galena (PbS) (space group Fm-3m), interstitial Ni by r²SCAN+rVV10 → nearest-neighbour Ni–S distance, charge state +2 2.31 Å, nearest-neighbour Ni–S distance, charge state +1 2.19 Å